When C20H17F5N2O2 [P1, no. 1] is calculated with r2SCAN + spin-orbit coupling, the SOC-induced valence-band spin splitting is 0.00 meV and the conduction-band spin splitting is 0.00 meV. We ran r2SCAN + spin-orbit coupling on C8H8O2S2 [P-1] and found that its SOC-induced valence-band spin splitting is 0.00 meV, its k-linear spin-splitting coefficient of the valence band is 0.00 eV Å, its conduction-band spin splitting is 0.00 meV and its spin-splitting strength α in the conduction band is 0.00 eV Å. When Br8Ga2InRb [P-3, no. 147] is calculated with r2SCAN + spin-orbit coupling, the SOC-induced valence-band spin splitting is 0.00 meV, the k-linear spin-splitting coefficient of the valence band is 0.00 eV Å, the conduction-band spin splitting is 0.00 meV and the spin-splitting strength α in the conduction band is 0.00 eV Å. When AgI4KLi2 [I-42m, no. 121] is calculated with r2SCAN + spin-orbit coupling, the SOC-induced valence-band spin splitting is 34 meV and the conduction-band spin splitting is 0.00 meV.